Simulation summary

crystal; space group; case; theory; remark; result
Co5Pb; #65; moments aligned ferromagnetically; r2SCAN; doubtful: it relaxed to a cell whose proportions differ from the given one's by over 8%; "density of electronic states g(E) within roughly 0.4 eV on either side of the Fermi level 0.877 states/eV per atom; electron spin polarization in an energy window around E_F -66.95 %; largest on-site spin moment 1.979 μB"
niobium disulfide; #205; -; HSE06+D3(BJ); -; "density of electronic states g(E) within roughly 0.4 eV on either side of the Fermi level 0.589 states/eV per atom; Hill shear modulus 38.69 GPa; aggregate Young's modulus Y (VRH) 106.4 GPa; energy relative to the R3m phase 446.9 meV atom⁻¹; isotropic Poisson ratio (VRH) 0.376; v_L (polycrystal) 6.312 km s⁻¹"
Pu3Ge; #99; -; PBEsol; -; "density of electronic states g(E) within roughly 0.4 eV on either side of the Fermi level 2.892 states/eV per atom; Hill shear modulus 41.34 GPa; aggregate Young's modulus Y (VRH) 103.1 GPa; C11 106.2 GPa; C12 70.24 GPa; C13 44.44 GPa"
Ag9InSn2; P-6m2; +1.5% biaxial strain in the (0001) plane; r2SCAN; -; "density of electronic states g(E) within roughly 0.4 eV on either side of the Fermi level 0.293 states/eV per atom; avg. in-plane stress (+ = tension) 1.820 GPa"
V10NbW; #12; Immm configuration; BEEF-vdW; -; density of electronic states g(E) within roughly 0.4 eV on either side of the Fermi level 1.534 states/eV per atom
ordered Ta0.375Nb0.625N; #156; -; PBEsol; -; density of electronic states g(E) within roughly 0.4 eV on either side of the Fermi level 0.130 states/eV per atom
HfRhGe; #62; -; r2SCAN; -; "density of electronic states g(E) within roughly 0.4 eV on either side of the Fermi level 0.586 states/eV per atom; Hill shear modulus 87.49 GPa; aggregate Young's modulus Y (VRH) 227.1 GPa; isotropic Poisson ratio (VRH) 0.298; v_L (polycrystal) 5.035 km s⁻¹; shear sound speed (polycrystalline) 2.701 km s⁻¹"
MgRh4ZnGa2; #123; P4/mmm chemical order, 33% hetero-pairs; SOGGA; -; density of electronic states g(E) within roughly 0.4 eV on either side of the Fermi level 0.322 states/eV per atom
NbCrW4CN5; #6; -; r²SCAN-L; -; "density of electronic states g(E) within roughly 0.4 eV on either side of the Fermi level 0.335 states/eV per atom; electron spin polarization in an energy window around E_F 18.99 %; largest on-site spin moment 2.437 μB"
W2MoCo2Ni7; #12; biaxially strained by -3% in the (010) plane; HSE06; -; density of electronic states g(E) within roughly 0.4 eV on either side of the Fermi level 0.572 states/eV per atom
Mo2As2P; Imm2; Imm2 order with 10% unlike pairs; HSE06; -; density of electronic states g(E) within roughly 0.4 eV on either side of the Fermi level 0.207 states/eV per atom
VFe5S8; #6; -; LAK; -; density of electronic states g(E) within roughly 0.4 eV on either side of the Fermi level 0.602 states/eV per atom
beta-Mn-type Mo3Al2C; -; uniaxial strain ε = +0.8% along [111]; r2SCAN; -; "density of electronic states g(E) within roughly 0.4 eV on either side of the Fermi level 0.630 states/eV per atom; elastic strain energy 0.647 meV atom⁻¹; applied uniaxial stress (σ > 0 for tension) 2.368 GPa"
CuCr5Se8; #216; biaxially strained by +1.2% in the (001) plane; PBEsol; -; "density of electronic states g(E) within roughly 0.4 eV on either side of the Fermi level 0.300 states/eV per atom; electron spin polarization in an energy window around E_F 92.15 %; largest on-site spin moment 3.302 μB; elastic strain energy 1.278 meV atom⁻¹; avg. in-plane stress (+ = tension) 0.820 GPa"
Sr2Bi2S7; #74; P = 4 GPa; HLE17; doubtful; density of electronic states g(E) within roughly 0.4 eV on either side of the Fermi level 0.285 states/eV per atom
Co2Cu3NiAl6; #6; uniaxial [001] strain of +4.5%, laterally clamped; PBEsol; -; "density of electronic states g(E) within roughly 0.4 eV on either side of the Fermi level 0.404 states/eV per atom; elastic strain energy 19.72 meV atom⁻¹; applied uniaxial stress (σ > 0 for tension) 11.03 GPa"